Computed values

According to optB88-vdW//rev-vdW-DF2, atomic Si adsorbed on the Al/Cu-terminated (001) surface of η2-CuAl (axis setting b < c < a) (1.23 nm² surface supercell) (remark: not checked against measurements) has an average formation energy per adsorbed species at 0.8 per square nanometre, relative to SiH$_{4}$ and H$_{2}$ in the gas phase of -0.40 eV, an average formation energy per adsorbed species at 2.4 per square nanometre, relative to SiH$_{4}$ and H$_{2}$ in the gas phase of -0.24 eV, an average formation energy per adsorbed species at 4.1 per square nanometre, relative to SiH$_{4}$ and H$_{2}$ in the gas phase of -0.17 eV, an average formation energy per adsorbed species at 10.6 per square nanometre, relative to SiH$_{4}$ and H$_{2}$ in the gas phase of 0.03 eV, an average formation energy per adsorbed species at 12.2 per square nanometre, relative to SiH$_{4}$ and H$_{2}$ in the gas phase of 0.04 eV and an average formation energy per adsorbed species at 14.6 per square nanometre, relative to SiH$_{4}$ and H$_{2}$ in the gas phase of 0.06 eV.
At the optB88-vdW//rev-vdW-DF2 level, a layer of adsorbed C5H7O2 on a Rh(100) slab (1.16 nm² cell, acac: acetylacetonate) (remark: not checked against measurements; a forced packing, past saturation) shows an integral formation energy per adsorbate at 5.2 nm⁻² coverage, vs. CH$_{4}$(g), H$_{2}$O(g) and H$_{2}$(g) of 5.03 eV.
According to r2SCAN+rVV10//rev-vdW-DF2, Ir adatoms on an Ir(100) slab (1.19 nm² surface supercell) (remark: not checked against measurements) has a mean formation energy per adsorbate under Ir-rich conditions (μ_Ir of the bulk solid) at 0.8 nm⁻² of 0.90 eV and a mean formation energy per adsorbate under Ir-rich conditions (μ_Ir of the bulk solid) at 13.4 nm⁻² of -0.02 eV.
According to optB88-vdW//rev-vdW-DF2, an adlayer of hfac on Al/Cu-terminated θ-CuAl2(101) (1.88 nm² cell, hfac: hexafluoroacetylacetonate) (remark: not checked against measurements) has an average formation energy per adsorbate at a coverage of 1.1 nm⁻², relative to gas-phase H$_{2}$O, CH$_{4}$, HF and H$_{2}$ of 7.08 eV and an average formation energy per adsorbate at a coverage of 1.6 nm⁻², relative to gas-phase H$_{2}$O, CH$_{4}$, HF and H$_{2}$ of 7.16 eV.
According to RPBE//rev-vdW-DF2, F adatoms on Al-terminated D023-ZrAl$_{3}$(110) (1.47 nm² surface supercell) (remark: not checked against measurements; lies above a mixture of thinner and denser layers in rev-vdW-DF2) has a ΔE$_{f}$ per adsorbate at 4.1 nm^-2 vs. F$_{2}$(g), mean of -4.14 eV and a ΔE$_{f}$ per adsorbate at 6.1 nm^-2 vs. F$_{2}$(g), mean of -4.09 eV.
At the r2SCAN+rVV10//rev-vdW-DF2 level, Ni adlayer on the Al-terminated NiAl(100) surface (1.0 nm² surface supercell) (remark: not checked against measurements; may include the slab's own magnetism; the program warned about an electronic state) shows a mean formation energy per adsorbate under Ni-rich conditions (μ_Ni of the bulk solid) at 4.0 nm⁻² of -0.26 eV, a mean formation energy per adsorbate under Ni-rich conditions (μ_Ni of the bulk solid) at 6.0 nm⁻² of -0.23 eV, a mean formation energy per adsorbate under Ni-rich conditions (μ_Ni of the bulk solid) at 8.0 nm⁻² of -0.20 eV and a mean formation energy per adsorbate under Ni-rich conditions (μ_Ni of the bulk solid) at 20.1 nm⁻² of 0.03 eV.